First-principles data

[DFT-HSE06] monoclinic CdGe2O5 (C2/c, No. 15): calculated minimum vertical band gap = 3.629 eV
[DFT-HSE06] triclinic GaAl3In4O12 (P-1, No. 2): calculated minimum vertical band gap = 4.059 eV
[RS-DDH] NaAl2S3I (Cm), on the lattice of AgAl2S3I: calculated minimum vertical band gap = 4.060 eV
[DFT-HSE06] tetragonal ZnAgCuGeS4 (I-4, No. 82), +3.38% shear strain between [110] and [001]: calculated minimum vertical band gap = 1.602 eV, energy relative to the unstrained structure = 2.648 meV atom⁻¹, τ = 1.234 GPa